First-principles data

r2SCAN meta-GGA run on TaIr₃Al₂ [P6₃/mmc, #194] finished: E_form = -0.83 eV/atom